Calculated properties

N12 predicts that ScAu4Zn3 intermetallic in P4/mmm has an enthalpy of formation of -0.36 eV atom⁻¹.
OFR2 gives LaAu2AgAl2 intermetallic in P-3m1 an enthalpy of formation of -0.61 eV atom⁻¹.